## KW2O5 (Pnma, no. 62)
r2SCAN meta-GGA results
largest atomic moment: 0.47 μB
magnetisation: 0.00 T
size of the spin polarisation at Fermi level: 0.00 %
lead of parallel spins over the best other order: -38.6 meV per magnetic atom

## CdGa35Al3N39 (R3, no. 146)
r2SCAN meta-GGA results
remark: the magnetic order is undecided
largest atomic moment: 0.08 μB
magnetisation: 0.01 T
size of the spin polarisation at Fermi level: 51 %

## FeRhSn (F-43m, no. 216)
r2SCAN meta-GGA results
largest atomic moment: 3.20 μB
magnetisation: 0.64 T
size of the spin polarisation at Fermi level: 47 %
lead of parallel spins over the best other order: 131 meV per magnetic atom

## AgNb2Se4 (Cmce, no. 64)
r2SCAN meta-GGA results
largest atomic moment: 0.33 μB
magnetisation: 0.00 T
lead of parallel spins over the best other order: -19 meV per magnetic atom

## monoclinic CeS2
r2SCAN meta-GGA results
remark: the magnetic order is undecided
largest atomic moment: 0.97 μB
magnetisation: 0.17 T
size of the spin polarisation at Fermi level: 97 %
lead of parallel spins over the best other order: 0.3 meV per magnetic atom

## GdO(OH) (P2_1/m, no. 11)
r2SCAN meta-GGA results
largest atomic moment: 6.86 μB
magnetisation: 0.00 T
lead of parallel spins over the best other order: -5 meV per magnetic atom

## Mn3Ti2N5 (I4/mmm, no. 139)
r2SCAN meta-GGA results
largest atomic moment: 3.46 μB
magnetisation: 0.00 T
size of the spin polarisation at Fermi level: 0.00 %
lead of parallel spins over the best other order: -90 meV per magnetic atom

## Mn2Ga2S5 (P-3m1, no. 164)
r2SCAN+rVV10 results
largest atomic moment: 4.26 μB
magnetisation: 0.00 T
lead of parallel spins over the best other order: -61 meV per magnetic atom

## BiI3-type VBr3
r2SCAN+rVV10 results
remark: the magnetic order is undecided
largest atomic moment: 1.82 μB
magnetisation: 0.00 T

## CsSc6Te8 (P2/m, no. 10)
r2SCAN meta-GGA results
remark: the magnetic order is undecided
largest atomic moment: 0.15 μB
magnetisation: 0.00 T
size of the spin polarisation at Fermi level: 0.00 %
lead of parallel spins over the best other order: -4 meV per magnetic atom

## TaTe2 (P-62c, no. 190)
r2SCAN+rVV10 results
remark: the magnetic order is undecided
largest atomic moment: 0.44 μB
magnetisation: 0.00 T
size of the spin polarisation at Fermi level: 0.00 %
lead of parallel spins over the best other order: -1 meV per magnetic atom

## Ni(N2)(NO3)2 (Pc, no. 7)
r2SCAN+U+rVV10 results
remark: the magnetic order is undecided
largest atomic moment: 1.71 μB
magnetisation: 0.16 T
lead of parallel spins over the best other order: 0.0 meV per magnetic atom

## Ba7Ru8O32 (P-4, no. 81)
r2SCAN meta-GGA results
remark: the magnetic order is undecided
largest atomic moment: 0.80 μB
magnetisation: 0.03 T
size of the spin polarisation at Fermi level: 89 %
lead of parallel spins over the best other order: -3 meV per magnetic atom

## Ca2MnTiO6 (P2_1/c, no. 14)
r2SCAN meta-GGA results
largest atomic moment: 2.43 μB
lead of parallel spins over the best other order: -23 meV per magnetic atom

## Co9Pd2Al5Te2 (I4/mmm, no. 139)
r2SCAN meta-GGA results
remark: the magnetic order is undecided
largest atomic moment: 2.26 μB
magnetisation: 0.00 T
size of the spin polarisation at Fermi level: 0.00 %
lead of parallel spins over the best other order: -8 meV per magnetic atom

## CuB2O4 (I-42d)
r2SCAN+U results
remark: the magnetic order is undecided
largest atomic moment: 0.73 μB
magnetisation: 0.13 T
lead of parallel spins over the best other order: -3 meV per magnetic atom

## Ba2NiPtO6 (R-3m)
r2SCAN+U results
remark: the magnetic order is undecided
largest atomic moment: 1.67 μB
magnetisation: 0.00 T
size of the spin polarisation at Fermi level: 100 %
lead of parallel spins over the best other order: 2 meV per magnetic atom

## Ti9Pt7N2 (Pm-3m)
r2SCAN meta-GGA results
remark: the magnetic order is undecided
largest atomic moment: 0.38 μB
magnetisation: 0.00 T
size of the spin polarisation at Fermi level: 0.00 %
lead of parallel spins over the best other order: -1 meV per magnetic atom

## CeCo2P2 (P4/nmm, no. 129)
r2SCAN meta-GGA results
remark: the magnetic order is undecided
largest atomic moment: 0.98 μB
magnetisation: 0.00 T
size of the spin polarisation at Fermi level: 0.00 %
lead of parallel spins over the best other order: -2 meV per magnetic atom

## CsHf3N4 (P-6m2, no. 187)
r2SCAN meta-GGA results
remark: the magnetic order is undecided
largest atomic moment: 0.23 μB
magnetisation: 0.08 T
size of the spin polarisation at Fermi level: 50 %

## BeGa23Nb5PO48 (P1, no. 1)
r2SCAN meta-GGA results
remark: the magnetic order is undecided
largest atomic moment: 0.40 μB

## Rb2GdScO4 (P2/m, no. 10)
HSE06 hybrid DFT results
largest atomic moment: 6.87 μB
magnetisation: 0.00 T
lead of parallel spins over the best other order: -1 meV per magnetic atom

## NdCu3Ni4O12 (R-3, no. 148)
r2SCAN meta-GGA results
remark: 4f moments left out
largest atomic moment: 0.88 μB
magnetisation: 0.00 T
size of the spin polarisation at Fermi level: 0.00 %
lead of parallel spins over the best other order: -54 meV per magnetic atom

## Hf2MnPb2 (I4/mmm)
r2SCAN meta-GGA results
largest atomic moment: 3.31 μB
magnetisation: 0.22 T
size of the spin polarisation at Fermi level: 4 %
lead of parallel spins over the best other order: 5 meV per magnetic atom